Calculated properties

Compound & Case & Theory & Remark & Result \\
\hline
hydroxylated anatase TiO2(001), with 4.7 terminal OH per nm² & N atom (in C8H24N4Ta; bonded to 2 C and Ta; one of 4 alike) of the adsorbed product of the step O-H* + Ta(NMe2)5 → O-Ta(NMe2)4* + HNMe2, coverage 0.78 per nm² & r2SCAN ΔSCF on r2SCAN+rVV10 geometries & not checked against measurements; the real surface's full reconstruction is left out; the product may have lower forms & N 1s BE shift, ref. N bonded to 2 C and Ta in gaseous Ta(NMe2)5, averaged over 5 such atoms 0.78 eV; initial-state N 1s chemical shift relative to N bonded to 2 C and Ta in gaseous PDMAT, averaged over 5 such sites 1.75 eV; final-state (screening) part of the N 1s shift relative to N bonded to 2 C and Ta in gaseous Ta(NMe2)5, a mean over 5 such atoms -0.97 eV \\
hydroxylated monoclinic HfO$_2$($\bar{1}$11) surface (2.3 terminal OH/nm², 2.3 bridging OH/nm²) & N atom (in C9H17HfN2O3; bonded to 2 C and Hf, and to Hf of the surface; one of 2 alike) of the adsorbed product of the step O-Hf(C5H5)(NMe2)2* + O3 → O-Hf(C5H5)(NMe2)(NMeCH2-OOOH)* (earlier: HfCp(NMe2)3 binds at O-H and loses NMe2 as HNMe2), coverage 0.76 per nm² & PBEsol ΔSCF on r2SCAN+rVV10 geometries & not checked against measurements; the product may have lower forms & N 1s binding-energy shift relative to gas-phase HfCp(NMe2)3 (N bonded to 2 C and Hf), averaged over 3 atoms of this kind 0.25 eV \\
(100)-oriented Si$_{0.5}$Ge$_{0.5}$ in the 2×1 dimer reconstruction with one chemisorbed Cl at every dimer atom & N atom (in C6H16NSi; bonded to 2 C and Si) of reacted SiH3(NiPr2) (split into C6H16ClNSi (with Cl from the slab, with no bond to the surface) and H (on Ge)), coverage 0.82 per nm² & PBEsol ΔSCF on r2SCAN+rVV10 geometries & not checked against measurements; one random arrangement of the alloy; other products may be lower & N 1s BE shift from the gas-phase SiH$_3$(NiPr$_2$) value for N with bonds to 2 C and Si -0.39 eV \\
amorphous Ta2O5 between TiN(001) electrodes with 5.2 more O per nm² & N atom (bonded to 1 C at 1.39 Å, 2 Ti at 1.99 to 2.27 Å and 1 Ta at 2.21 Å; bonded to the added C; 1.4 Å outside the electrode's outer plane) at C on O's site (in the electrode's outer plane) in a stack & PBEsol ΔSCF on r2SCAN geometries & atoms' shifts narrowly missed their lab check; one small model of the interface; includes a wider rearrangement of the stack; atoms move off their sites & defect-induced shift in the N 1s binding energy of the same atom 0.88 eV; contribution of initial-state effects to the nitrogen 1s XPS shift compared with the same atom without the defect 0.71 eV; final-state term of ΔE$_B$(N 1s) relative to the same atom in the defect-free model 0.17 eV \\